Computed values

crystal & symmetry & case & theory & result \\
\hline
Mg$_3$S$_8$Zn$_5$ & Pm & -2% (100) biaxial strain & r²SCAN & distance from Zn to its farthest first-shell neighbor 2.375 angstrom; relative change in the (100) interplanar spacing 1.841 % \\
Cu$_7$Zn & P2/m & uniaxial [100] strain of -3% & GGA-PBEsol & distance from Zn to its farthest first-shell neighbor 2.593 angstrom; avg. transverse strain ε$_T$ 1.210 % \\